Calculated properties

Compound	System	Method	Remark	Result
gas-phase reaction AlMe2(NMe2) → AlMe2 + NMe2	-	PBE0-D3(BJ)	not checked against measurements	bond-breaking enthalpy at 298 K 376.2 kJ mol⁻¹; reaction entropy at a temperature of 298 K and a pressure of 1 bar 187 J/(mol K)
the gas-phase reaction ZrBr(OMe)3 → ZrBr(OMe)2 + OMe	-	CCSD(T)//PBE0-D3(BJ)	not checked against measurements	bond-breaking enthalpy at 298 K 478.8 kJ mol⁻¹
gas-phase reaction Hf(OMe)3(OiPr) → Hf(OMe)2(OiPr) + OMe	-	ωB97M-V//PBE0-D3(BJ)	not checked against measurements	bond-breaking enthalpy at 298 K 483.3 kJ mol⁻¹; reaction free energy at 298 K and 1 bar 428 kJ mol⁻¹; reaction free energy at 500 K and 1 bar 386 kJ mol⁻¹; reaction free energy at 700 K and 1 bar 345 kJ mol⁻¹
gas-phase reaction B(iPr)Cl2 → BCl2 + iPr	-	CCSD(T)//PBE0-D3(BJ)	not checked against measurements	bond-breaking enthalpy at 298 K 414.2 kJ mol⁻¹
gas-phase reaction Mo(iPr)Cl5 → MoCl5 + iPr	-	CCSD(T)//PBE0-D3(BJ)	-	bond-breaking enthalpy at 298 K 82.0 kJ mol⁻¹
gas-phase reaction Rh(EtCp)(CO)2 → Rh(CO)2 + EtCp	-	ωB97M-V//PBE0-D3(BJ)	not checked against measurements; unsure, as CCSD(T) disagrees	bond-breaking enthalpy at 298 K 363.7 kJ mol⁻¹; reaction free energy at 298 K and 1 bar 302 kJ mol⁻¹; reaction free energy at 500 K and 1 bar 258 kJ mol⁻¹; reaction free energy at 700 K and 1 bar 215 kJ mol⁻¹
gas-phase reaction AsCl2(hmds) → AsCl2 + hmds	hmds: bis(trimethylsilyl)amido	r²SCAN-D4//PBE0-D3(BJ)	not checked against measurements	bond-breaking enthalpy at 298 K 286.8 kJ mol⁻¹
gas-phase reaction Ta(NEt)Br3 → Ta(NEt)Br2 + Br	-	CCSD(T)//PBE0-D3(BJ)	-	bond-breaking enthalpy at 298 K 407.8 kJ mol⁻¹
the gas-phase reaction Co(CO)2(NO)(NH3) → Co(CO)2(NO) + NH3	-	r²SCAN-D4//PBE0-D3(BJ)	this method missed its lab check; the program warned about an electronic state	bond-breaking enthalpy at 298 K 112.3 kJ mol⁻¹
gas-phase reaction CuCl(CO) → CuCl + CO	-	CCSD(T)//PBE0-D3(BJ)	-	bond-breaking enthalpy at 298 K 180.2 kJ mol⁻¹
the gas-phase reaction ReCp(CO)2(OH2) → ReCp(CO)(OH2) + CO	-	r²SCAN-D4//PBE0-D3(BJ)	not checked against measurements	bond-breaking enthalpy at 298 K 291.7 kJ mol⁻¹
gas-phase reaction Sn(C5Me5)2 → Sn(C5Me5) + C5Me5	-	ωB97M-V//PBE0-D3(BJ)	not checked against measurements	bond-breaking enthalpy at 298 K 234.1 kJ mol⁻¹; reaction free energy at 298 K and 1 bar 172 kJ mol⁻¹; reaction free energy at 500 K and 1 bar 127 kJ mol⁻¹; reaction free energy at 700 K and 1 bar 82 kJ mol⁻¹
the gas-phase reaction GeF → Ge + F	-	PBE0-D3(BJ)	-	bond-breaking enthalpy at 298 K 497.9 kJ mol⁻¹; reaction entropy at a temperature of 298 K and a pressure of 1 bar 92 J/(mol K)
the gas-phase reaction AlF3 → AlF2 + F	-	PBE0-D3(BJ)	not checked against measurements	bond-breaking enthalpy at 298 K 616.8 kJ mol⁻¹; reaction entropy at a temperature of 298 K and a pressure of 1 bar 147 J/(mol K)
gas-phase reaction Zn(NHtBu)2 → Zn(NHtBu) + NHtBu	-	PBE0-D3(BJ)	not checked against measurements	bond-breaking enthalpy at 298 K 315.4 kJ mol⁻¹; reaction entropy at a temperature of 298 K and a pressure of 1 bar 196 J/(mol K)
the gas-phase reaction SnMe3(OSiH3) → SnMe2(OSiH3) + Me	-	r²SCAN-D4//PBE0-D3(BJ)	-	bond-breaking enthalpy at 298 K 262.2 kJ mol⁻¹